1. RuIr3O8 (space group Immm): r2SCAN meta-GGA net magnetization 0.04 Bohr magnetons per atom
2. Cs2BaBr4 (space group I-42d): r2SCAN+rVV10 net magnetization 0.00 Bohr magnetons per atom
3. Cd2TeO5 (space group C2/c): PBE0 net magnetization 0.00 Bohr magnetons per atom
4. Ag2HgSnTe2S2 (space group C2): r2SCAN meta-GGA net magnetization 0.00 Bohr magnetons per atom
5. platinum gallium boride Pt3GaB (space group Cmcm): r2SCAN meta-GGA net magnetization 0.00 Bohr magnetons per atom
6. Ti8C4N (space group R-3m): r2SCAN meta-GGA net magnetization 0.00 Bohr magnetons per atom
7. KNbOI4 (space group C2): HSE06 hybrid DFT net magnetization 0.00 Bohr magnetons per atom
8. KNbAs2O8 (space group P21/c): r2SCAN meta-GGA net magnetization 0.00 Bohr magnetons per atom
9. calcium cobalt oxide Ca2CoO3 (space group Immm): r2SCAN+rVV10 (remark: the magnetic order is undecided) net magnetization 0.17 Bohr magnetons per atom
10. Li6ZnO4 (space group P42/nmc): r2SCAN meta-GGA net magnetization 0.00 Bohr magnetons per atom
11. yttrium ruthenium oxide Y3RuO7 (space group C222_1): r2SCAN meta-GGA net magnetization 0.00 Bohr magnetons per atom
12. Co-Pt-Bi compound CoPt3Bi8 (space group P2/m): r2SCAN+rVV10 net magnetization 0.00 Bohr magnetons per atom
13. SrIn2O4 (space group Pnma): r2SCAN+rVV10 net magnetization 0.00 Bohr magnetons per atom
14. ordered In0.5Al0.5N (space group Pmc2_1): HSE06 hybrid DFT net magnetization 0.00 Bohr magnetons per atom
15. SrAg2SiTe4 (space group I222): r2SCAN meta-GGA net magnetization 0.00 Bohr magnetons per atom
16. Fe-Pt compound Fe5Pt4 (space group I4/mmm): r2SCAN meta-GGA net magnetization 1.88 Bohr magnetons per atom